Computed values

| compound | system | method | remark | result |
|---|---|---|---|---|
| low-density a-InGaZnO4 (ρ = 4.75 g/cm³) | Zn atom (bonded to 4 O; 3.06 Å from the defect) at an O vacancy holding one H (charge -1; as H on metal; the missing O was bonded to 1 In, 1 Ga and 1 Zn; nearest metals In at 1.7 Å, Zn at 1.8 Å, Ga at 2.3 Å, In at 3.7 Å and In at 4.2 Å) | LAK on r2SCAN geometries | such values missed their lab check; a learned potential made the glass; metals trap two of the electrons, and in HSE06 such forms are almost never as stable as charge +1 | quadrupole coupling C_Q of ⁶⁷Zn 26.3 MHz |
| amorphous SiO2 with 4.1 OH per nm² | reaction O-H* + HfCl4 → O-HfCl3* + HCl at a full inhibitor layer of pivalic acid (bound by tBuCOOH + OH* → C5H9O2* + H2O; 2.8 per nm²), less one molecule per cell,, 1.45 nm² cell | r2SCAN+rVV10 | one patch of a glass that a learned potential made; the slab has a lower form | reacting H-Cl distance at the transition state 1.43 Å; reacting Hf-O distance at the transition state 2.12 Å; reacting O-H distance at the transition state 1.41 Å; reacting Hf-Cl distance at the transition state 2.71 Å |